Ni3S2 [R32] by PBEsol -> energy of formation -0.47 eV/atom; vs experiment: formation enthalpy -216.31 kJ/mol, or -0.44838 eV/atom (298 K)
NbIr3Al2 [P4/mmm] by MACE-MPA-0 (machine-learned potential) -> volume 14.5 Å³/atom
Mg2C3 [Pnnm], (100) surface, 15.8 Å film by HSE06 -> ionization energy 5.23 eV
orthorhombic RbH2SeI [No. 51], Br-on-I substitution (BrI), 1-in-8 replacement by r2SCAN -> lattice constant a 10.11 Å, lattice constant b 5.243 Å, lattice constant c 6.306 Å, mean distance from the doped site to its 2 nearest neighbours 2.606 Å, change in volume per atom -1.001 %
Sr2P [R-3m], (10-11) surface, 11.2 Å film by MS-B86bl (remark: doubtful: it includes the strain energy of another functional's geometry) -> surface energy 0.44 J/m2
CrCo3, (0001) film, about 8 Å thick by PBEsol (remark: doubtful) -> net moment 0.33 μB/atom
tetragonal Ta5Fe [No. 123], (110) face, 9.0 Å slab by vdW-DF-cx -> work function 4.23 eV
orthorhombic FeSeO4 (iron(II) selenate) [No. 31], (100) face, 11.9 Å slab by r2SCAN (remark: not the ground state) -> electron affinity 4.81 eV
YCu2Ga2 [P4/nmm], neutral Ga-on-Cu antisite (4-fold site), 30-atom cell, from the pure elements by r2SCAN -> defect formation energy -0.51 eV
RbRuF6 [R-3m], (11-20) surface, 3.9 Å film by r2SCAN -> largest spin moment on one atom 1.836 μB
tetragonal Li2Mg2BiAs [No. 115], Cd-on-Mg substitution (CdMg), 1-in-8 replacement by HSE06 -> calculated widest gap near the Fermi level 0.994 eV, calculated gap between filled and empty levels 0.994 eV
tetragonal PdZn8 [No. 139], (100) face, 8.1 Å slab by HISS (remark: doubtful: it includes the strain energy of another functional's geometry) -> surface energy 1.03 J/m2
Ni4ZnO5 [Immm], (001) surface, 7.3 Å film by PBEsol+DMFT (remark: not the ground state) -> largest lasting moment of a d shell in the paramagnet 1.910 μB, largest instantaneous moment of a d shell 1.935 μB
SrNi4Sn2 [I4/mcm], (101) surface, 13.7 Å film by HSE06 -> density of states within about 0.2 eV of the Fermi level 0.415 states/eV per atom
monoclinic Mg2CdZnO4 [No. 8] by HISS -> calculated smallest direct gap 3.629 eV
triclinic FePdPt3 [No. 2] by r2SCAN -> net moment 0.95 μB/atom